Computed values

r2SCAN predicts that MoSi2 in I4/mmm (remark: not checked against measurements) has a bulk ballistic conductance per area at 300 K (along [010]) of 0.108 ×10¹⁵ S/m².

r2SCAN predicts that ruthenium aluminide in Pm-3m (remark: not checked against measurements) has a bulk ballistic conductance per area at 300 K (along [110]) of 1.36 ×10¹⁵ S/m².

RPBE on rescaled r2SCAN geometries predicts that titanium trialuminide in I4/mmm (tetragonal D0_22-ordered, space group I4/mmm (No. 139)) (remark: not checked against measurements) has a bulk ballistic conductance per area at 300 K (along [1-1-1]) of 0.503 ×10¹⁵ S/m².

RPBE on rescaled r2SCAN geometries predicts that AlMo3 in Pm-3n (remark: not checked against measurements) has a bulk ballistic conductance per area at 300 K (along [1-21]) of 0.511 ×10¹⁵ S/m².

RPBE on rescaled r2SCAN geometries gives tantalum phosphide in I4_1md (remark: not checked against measurements) a bulk ballistic conductance per area at 300 K (along [11-1]) of 0.0309 ×10¹⁵ S/m².

RPBE on rescaled r2SCAN geometries predicts that Mo in Im-3m (remark: not checked against measurements) has a bulk ballistic conductance per area at 300 K (along [10-1]) of 1.17 ×10¹⁵ S/m².

r2SCAN gives MoP in P-6m2 (remark: not checked against measurements) a bulk ballistic conductance per area at 300 K (along [1-210]) of 0.600 ×10¹⁵ S/m².

r2SCAN predicts that tantalum metal in Im-3m (remark: not checked against measurements) has a bulk ballistic conductance per area at 300 K (along [110]) of 1.70 ×10¹⁵ S/m².

PBEsol on rescaled r2SCAN geometries gives copper in Fm-3m (remark: not checked against measurements) a bulk ballistic conductance per area at 300 K (along [001]) of 1.12 ×10¹⁵ S/m².

PBEsol on rescaled r2SCAN geometries gives Mo2N in I41/amd (remark: not checked against measurements) a bulk ballistic conductance per area at 300 K (along [100]) of 0.954 ×10¹⁵ S/m².

r2SCAN predicts that AlPt in P2_13 (remark: not checked against measurements) has a bulk ballistic conductance per area at 300 K (along [010]) of 0.202 ×10¹⁵ S/m².

PBEsol + non-self-consistent spin-orbit coupling on rescaled r2SCAN geometries gives ruthenium monosilicide in Pm-3m (remark: not checked against measurements) a bulk ballistic conductance per area at 300 K (along [100]) of 0.439 ×10¹⁵ S/m².